Calculated properties

## thermal atomic layer deposition of IrSi from sequential IrF₆ and SiH₃CH₃ pulses on the silicon-terminated IrSi(011) surface (lattice parameters b < a < c), doses: 10 Pa for 2 s then 100 Pa for 10 s, with 5 s purges
a mean-field microkinetic model on RPBE//rev-vdW-DF2 (worse than guessing on published processes) results
remark: this model missed its lab check; depends on steps whose barriers are unknown; some by-products' volatility is assumed; saturation is unsure, as dense layers rebuild the surface; a dose's limit may be the assumed depth at some temperatures; near this end, the deposit may be partly another silicide or the metal
atomic layer deposition window, upper temperature (scanned 50–400 °C): 375 °C

## thermal ALD of MoSi₂ by sequential MoBr₄, then SiHCl₃, then H₂ exposures on Mo/Si-terminated tetragonal-phase MoSi₂(110), doses: 10 Pa for 2 s then 100 Pa for 10 s then 100 Pa for 10 s, with 5 s purges
a mean-field microkinetic model on r2SCAN+rVV10//rev-vdW-DF2 (worse than guessing on published processes) results
remark: this model missed its lab check; growth from the precursor alone may be false; some by-products' volatility is assumed; near this end, the outcome rests on a by-product's vapour pressure, which is very unsure
atomic layer deposition window, upper temperature (scanned 50–400 °C): 400 °C

## thermal atomic layer deposition of Ir on Ir(100) from Ir(acac)(CO)₂ and NH₃, with the metal precursor dosed first, doses: 10 Pa for 2 s then 100 Pa for 10 s, with 5 s purges, acac: acetylacetonate
a mean-field microkinetic model on rev-vdW-DF2 (worse than guessing on published processes) results
remark: this model missed its lab check; the model has no sink for the precursor's carbon, so any that stays limits growth; no sign that the precursor is stable; saturation is unsure, as dense layers rebuild the surface; rests on which adsorbates are assumed to crowd each other; the precursor may go on decomposing, so the real window may end far lower; the film may be impure
atomic layer deposition window, upper temperature (scanned 50–400 °C): 400 °C